First-principles data

PW91 run on K [Im-3m] finished: calculated bandgap = 0.00 eV [experimental value: band gap = 0 eV (bcc, a metal, no gap)]
HSE06@PBE run on CuAu-ordered Ga0.5Al0.5N finished: calculated bandgap = 4.18 eV
PBE0 run on GaBAs2 [R3m] finished: calculated bandgap = 1.73 eV
LDA run on Cu3InGa2O6 [#12] finished: calculated bandgap = 0.69 eV
GGA-PBEsol run on Na3Li [Fm-3m] finished: calculated bandgap = 0.00 eV
HSEsol run on AlB2N2P [#156], -2% biaxial strain in the (0001) plane finished: calculated bandgap = 0.28 eV
PBE0 run on Ga3P2As [#156], on the lattice of In3P2As finished: calculated bandgap = 0.52 eV
GW (G0W0@LDA) run on rock-salt CaS [Fm-3m], +1.6% biaxial strain in the (111) plane, other dimensions held finished: calculated bandgap = 4.15 eV [experimental value: unstrained CaS (NaCl type, Fm-3m): band gap = 4.43 eV (single crystal, 2 K, indirect, X conduction band to Γ valence band)]